At the SevenNet-l3i5+D3(BJ) (machine-learned potential) level, silicon phosphide (SiP) in R3m (+3% uniaxial strain along [1-100]) shows an E_strain of 6.783 meV atom⁻¹ and a longitudinal stress in uniaxial tension (+) or compression (−) of 3.725 GPa.
According to r²SCAN, CdSn2Se2Te in P3m1 (+3% biaxial strain in the (0001) plane) has an E_strain of 11.39 meV atom⁻¹ and a mean biaxial stress (tension positive) of 2.175 GPa.
According to PBEsol, LiInSSe in I2_12_12_1 (-1.5% uniaxial strain along [100]) has an E_strain of 0.350 meV atom⁻¹ and a longitudinal stress in uniaxial tension (+) or compression (−) of -0.306 GPa.
According to r²SCAN, 21R-silicon carbide (+1.2% uniaxial strain along [1-100]) has an E_strain of 2.271 meV atom⁻¹ and a longitudinal stress in uniaxial tension (+) or compression (−) of 5.853 GPa.
According to PET-OMAD-S+D3(BJ) (machine-learned potential), platinum disulfide (PtS2) in P6_3mc (+1.6% biaxial strain in the (0001) plane, other dimensions held) (remark: doubtful: it relaxed to a cell whose proportions differ from the given one's by over 8%) has an E_strain of 6.394 meV atom⁻¹ and a mean biaxial stress (tension positive) of 3.603 GPa.
At the PET-OMat-S (machine-learned potential) level, RbLiCl2 in P4/nmm (+0.8% uniaxial strain along [001]) shows an E_strain of 0.187 meV atom⁻¹ and a longitudinal stress in uniaxial tension (+) or compression (−) of 0.261 GPa.
At the WC level, YAl3O6 in R3 (+0.75% uniaxial strain along [0001]) shows an E_strain of 0.458 meV atom⁻¹ and a longitudinal stress in uniaxial tension (+) or compression (−) of 2.012 GPa.
At the PBEsol level, calcium orthostannate (Ca2SnO4) in Pbam (-1.5% biaxial strain in the (001) plane) shows an E_strain of 4.717 meV atom⁻¹ and a mean biaxial stress (tension positive) of -3.953 GPa.
At the r²SCAN level, Y3Ru2Au in P4/mmm (+3% uniaxial strain along [100]) (remark: doubtful) shows an E_strain of 6.669 meV atom⁻¹.
At the LDA level, TeSe2 in R-3m (+1% uniaxial strain along [1-100]) shows an E_strain of 0.503 meV atom⁻¹ and a longitudinal stress in uniaxial tension (+) or compression (−) of 0.605 GPa.
According to PET-OMat-S (machine-learned potential), germanium carbide (GeC) in R-3m (-1% biaxial strain in the (0001) plane) has an E_strain of 3.507 meV atom⁻¹ and a mean biaxial stress (tension positive) of -4.631 GPa.
According to TPSS, wurtzite CdSe in P63mc (+2% biaxial strain in the (10-10) plane, other dimensions held) has an E_strain of 6.774 meV atom⁻¹ and a mean biaxial stress (tension positive) of 1.852 GPa.